Simulation summary

formula & space group & theory & bulk modulus [GPa] \\
\hline
monoclinic SrMn3Al9 & C2/m & r²SCAN & 78 \\
Sm2O2Te & I4/mmm & r²SCAN & 82 \\